When the asymmetric 44.4° grain boundary (1 -11 5)/(-1 -1 1) (Σ21) in fluorite PtAl2 is calculated with RPBE (remark: not checked against measurements), the γGB is 0.78 J/m^2.